Computed values

1. interstitial chlorine in amorphous indium zinc oxide (In:Zn = 5:1), per-site values, averaged: DD-PBE0 (remark: a learned potential made the glass; not checked against measurements; a lower hop is often missed; one hop doesn't show how mobile it is) lowest single-jump migration energy of Cl (charge -1) 1.29 eV
2. gaseous dimethylamine (HNMe2), C atom (bonded to 3 H and N; one of 2 alike), isolated, in vacuum: all-electron r2SCAN ΔSCF on r2SCAN+rVV10 geometries E_B(C 1s) − E_B(C 1s of C bonded to 4 H in gas-phase CH₄) 0.55 eV
3. wurtzite ZnO, nearest-neighbor Ag_Zn–F_O pair, charge +1, spin 1/2, about Cs symmetry, nucleus: Zn with 4 O at 1.96 to 1.98 Å, 3.53 Å from the atom with the most spin: r2SCAN on HSE06 geometries ⁶⁷Zn quadrupolar coupling constant C_Q 3.13 MHz, net spin within the atom's Voronoi cell 0.008 electrons
4. product complex of the vapor-phase ligand redistribution WBr₅ + Al(CH₃)₂Cl → WBr₄Cl + Al(CH₃)₂Br, spin multiplicity 2: PW6B95-D3(BJ)//ωB97X-D3(BJ) (remark: not checked against measurements; strong spin-orbit coupling is left out) ΔH_298 with respect to the isolated reactants -101.0 kJ/mol
5. Ti₃SiC₂ (P6₃/mmc), vacancy-mediated migration of Os, on the Si sublattice, in a pair with one Si vacancy: RPBE on r2SCAN geometries (remark: the same calculation in r2SCAN missed its lab check) extrinsic diffusion activation energy (fixed vacancy concentration) 0.72 eV
6. a-In-Ga-O (cation ratio In:Ga = 1:5), O atom (of a hydroxyl; neighbours Ga at 1.89 Å (which has 4 O), Ga at 2.00 Å (5 O); H at 0.967 Å; 0.97 Å from the defect) at interstitial H (charge +1; as a hydroxyl; nearest metals Ga at 2.5 Å, Ga at 2.5 Å, Ga at 2.7 Å, Ga at 2.8 Å and Ga at 3.1 Å), broadening = 1 eV, energy calibrated to expt. ZnO peak: LAK with a full core hole on r2SCAN geometries (remark: such values missed their lab check; a learned potential made the glass) leading-edge position of the O K-edge XAS at σ_abs = 0.25 Mb 533.74 eV, absorption-weighted mean photon energy ⟨E⟩ at the O K edge from 528 to 548 eV 539.76 eV, O K-edge XAS peak position (1st of 4 peaks) 535.8 eV, absorption peak position E_peak at the O K edge (peak 2 of 4) 540.6 eV, position of the 3rd of 4 oxygen K-edge X-ray absorption peaks 543.2 eV, O K-edge XANES peak energy (peak 4 of 4) 546.0 eV
7. amorphous In-Ga oxide (In:Ga = 1:1), O atom (bonded to 3 In at 2.07 to 2.09 Å), defect-free, quenched sample 8: HSE06 on r2SCAN geometries (remark: such values missed their lab check; a learned potential made the glass) ¹⁷O quadrupolar coupling constant C_Q 5.59 MHz
8. CH₃NC adsorbate on the Al/Ru-terminated RuAl(110) facet: r2SCAN+rVV10//rev-vdW-DF2 (remark: the same calculation in rev-vdW-DF2 missed its lab check; the slab's lower magnetic state isn't used) formation energy referenced to gas-phase CH₄, NH₃ and H₂ 2.13 eV
9. monoclinic HfO₂ (P2₁/c), nearest-neighbor Si_Hf–W_Hf pair, spin state with total moment 2 μB for defect charge -2 and 1 μB for defect charge -3, metastable form of the defect at charge -2: HSE06 + one-dimensional multiphonon theory (remark: the pair isn't bound at some charges; such values missed their lab check badly, and real capture can be far faster) electron capture cross section by direct multiphonon emission at room temperature for the defect in charge state -2 7.8e-19 cm², electron capture cross section by direct multiphonon emission at 150 K for the defect in charge state -2 3e-20 cm², electron capture cross section by direct multiphonon emission at 450 K for the defect in charge state -2 4e-18 cm², electron capture coefficient C_n at room temperature by direct multiphonon capture, initial charge state -2 7.3e-12 cm³/s, activation energy of the electron capture cross-section near 300 K, charge state -2 0.11 eV
10. gaseous AuMe(PMe3), name: methyl(trimethylphosphine)gold: binary-encounter-Bethe (BEB) theory on G0W0 levels//ωB97X-D3(BJ) (remark: not checked against measurements) peak total electron-impact ionisation cross-section 24.6 Å², electron energy E_max at peak ionization cross section 70 eV
11. amorphous In-Ga-Zn oxide (In:Ga:Zn = 3:2:1), In atom (bonded to 5 O; 3.13 Å from the defect) at an O vacancy (charge 0; the missing O was bonded to 1 In, 1 Ga and 1 Zn; nearest metals Zn at 1.5 Å, Ga at 1.7 Å, In at 2.5 Å, In at 3.1 Å and Ga at 3.4 Å): r2SCAN (remark: such values missed their lab check, which had only other elements; a learned potential made the glass) QCC C_Q for In-115 -400 MHz, electric field gradient asymmetry parameter 0.23
12. zirconium interstitial in amorphous InGaZnO₄, q = +4, midgap Fermi level, mean over the most stable site in each supercell: DD-PBE0 on r2SCAN geometries (remark: not checked against measurements; a learned potential made the glass) solution energy relative to a free Zr atom -15.50 eV